Within DFT (r2SCAN), a (110)-oriented TiNbWAl surface (F-43m, No. 216) (film thickness 4.5 Å) is found to have a ⟨d<sub>NN</sub>⟩ of 2.647 angstrom, a distance between the top and bottom atomic planes of the slab of 2.537 angstrom and a minimum nearest-neighbour distance of 2.615 angstrom.

a (110)-oriented rock-salt SnSe surface (film thickness 8.4 Å) was studied in DFT (PBEsol), where its ⟨d<sub>NN</sub>⟩ equals 2.771 angstrom, its distance between the top and bottom atomic planes of the slab equals 6.243 angstrom and its minimum nearest-neighbour distance equals 2.770 angstrom.

Within DFT (r2SCAN), the (110) surface of Ti2WRh (P4/mmm) (8.7 Å film) is found to have a ⟨d<sub>NN</sub>⟩ of 2.632 angstrom, a distance between the top and bottom atomic planes of the slab of 6.518 angstrom and a minimum nearest-neighbour distance of 2.566 angstrom.

Within DFT (r2SCAN), the (010) surface of Sc2ZrCoCu2Al3 (Amm2) (22.6 Å film) is found to have a ⟨d<sub>NN</sub>⟩ of 2.535 angstrom, a distance between the top and bottom atomic planes of the slab of 21.28 angstrom and a minimum nearest-neighbour distance of 2.376 angstrom.

Within DFT (r2SCAN), the (010) surface of WAg (Cmme) (8.9 Å film) is found to have a ⟨d<sub>NN</sub>⟩ of 2.712 angstrom, a distance between the top and bottom atomic planes of the slab of 7.072 angstrom and a minimum nearest-neighbour distance of 2.529 angstrom.

a (11-20)-oriented CoCuAl<sub>3</sub> surface (R3m, No. 160) (film thickness 6.8 Å) was studied in DFT (PBEsol), where its ⟨d<sub>NN</sub>⟩ equals 2.464 angstrom, its distance between the top and bottom atomic planes of the slab equals 5.768 angstrom and its minimum nearest-neighbour distance equals 2.265 angstrom.

a (110)-oriented BaSr<sub>3</sub>Pd surface (Cmc2<sub>1</sub>, No. 36) (film thickness 22.2 Å) was studied in DFT (PBEsol), where its ⟨d<sub>NN</sub>⟩ equals 2.975 angstrom, its distance between the top and bottom atomic planes of the slab equals 20.97 angstrom and its minimum nearest-neighbour distance equals 2.911 angstrom.

a (010)-oriented La<sub>3</sub>Rh<sub>2</sub>In<sub>3</sub> surface (C2/m, No. 12) (film thickness 9.6 Å) was studied in DFT (r2SCAN), where its ⟨d<sub>NN</sub>⟩ equals 2.742 angstrom, its distance between the top and bottom atomic planes of the slab equals 7.453 angstrom and its minimum nearest-neighbour distance equals 2.455 angstrom.